BaRe2O6 (barium rhenium oxide) [Pbam] / r2SCAN / optical transmission window width above the lowest-energy plasmon 0.92 eV / width of the spectral range with hyperbolic behavior 0.96 eV / chroma C* 57 / L* 82 / redness (a*) -14 / CIELAB yellow-blue coordinate b* 55
Li2FeRhO4 (lithium iron rhodium oxide) [P2/m] / r²SCAN+U / calculated density 5.33 g/cm^3 / signed distance to the hull of all other phases (positive above) 4 meV/atom
ordered In0.5Ga0.5Se [P6_3mc] / HSE06+D3 / theoretical direct gap Eg^dir 1.29 eV / theoretical Eg^SOC 1.26 eV / calculated density 5.50 g/cm^3 / signed distance to the hull of all other phases (positive above) 32 meV/atom
Nd3Dy3Pb2C2 (neodymium dysprosium lead carbide) [R-3m], (11-23) face / r2SCAN / E_surf 1.21 J m⁻²
RbMnN2 (rubidium manganese nitride) [Fd-3m] / r2SCAN / calculated density 4.44 g/cm^3 / signed distance to the hull of all other phases (positive above) 25 meV/atom / cohesive energy Ec 3.73 eV per atom / DOS(EF) 0.43 per eV per atom
Os11IrSi12 (osmium iridium silicide) [P1] / r2SCAN / net magnetization 0.00 μB/atom
BaMg2P2 (barium magnesium phosphide) [P-3m1], temperature: 300, grain: 50, mass of: Ba, mass: 226.0 / Boltzmann equation in PET-MAD, on a structure that the potential relaxed and DFT didn't, with Ba's mass set to 226 / coherence fraction κC/κL at 300 K (MLIP, BTE, one element's mass changed) 1.29 % / proportion of heat-carrying phonon scattering due to 4-phonon interactions at 300 K (Peierls-Boltzmann equation, machine-learning force field, one element assigned a different mass) 5.0 % / mean free path Λ50 at which the normalized cumulative κ_lat reaches 0.5 (BTE with an ML potential, one element's mass modified, T = 300 K) 63.6 nm / κL along a at 300 K (MLIP + BTE, one element's mass changed) 6.96 W/m·K / b-axis lattice thermal conductivity κ_lat at 300 K with mass substitution on one element (machine-learned interatomic potential, phonon BTE) 6.96 W/m·K / phonon thermal conductivity in the c direction at 300 K from the Boltzmann transport equation using a machine-learned interatomic potential, with one element's mass altered 4.80 W/m·K
BaCu2S2 [I4/mmm], element: Ba / r²SCAN, harmonic / r2SCAN wavenumber of the lowest Γ-point optical phonon (negative when imaginary) 73 cm^-1 / max. phonon frequency at q = 0 (r2SCAN, without NAC) 296 cm^-1 / lowest r2SCAN vibrational frequency among modes that double the unit cell (negative for an imaginary mode) 50 cm^-1 / softest unstable phonon frequency calculated with the r2SCAN functional (negative, or 0 if there is none) 0 cm^-1 / highest phonon frequency calculated with r2SCAN 296 cm^-1 / ⟨ωph⟩ (r2SCAN) 143 cm^-1
AlSi3C3N [P3m1], (11-20) surface / r2SCAN / E_surf 2.78 J m⁻²
Sn2AsS [R-3m], start: r²SCAN / G0W0 from r²SCAN / inelastic lifetime τ of 2 eV electrons in the G0W0 approximation 13.2 fs / hot-electron inelastic mean free path at 2 eV calculated with G0W0 11.0 nm / G0W0 hole lifetime at 2 eV 6.8 fs / G0W0 hole inelastic mean free path at 2 eV 4.9 nm / hot-electron inelastic mean free path at 5 eV calculated with G0W0 2.2 nm
SrNi3As3 (strontium nickel arsenide) [Pm-3] / r2SCAN / calculated density 6.18 g/cm^3 / cohesive energy Ec 4.01 eV per atom / DOS(EF) 0.782 per eV per atom
Lu3SnSe2 (lutetium tin selenide) [Immm] / r2SCAN / phonon-limited resistivity at 300 K along the most conductive direction (r2SCAN) 22.44 μΩ-cm / r2SCAN electrical resistivity anisotropy ratio (max/min) 1.16 / phonon contribution to the resistivity at 77 K (Ziman formula, r2SCAN meta-GGA) 4.70 μΩ-cm / r2SCAN phonon-limited TCR at 300 K 0.349 % per K / τ_Drude (300 K, r2SCAN) 12.1 fs / ħω_p (r²SCAN) 4.07 eV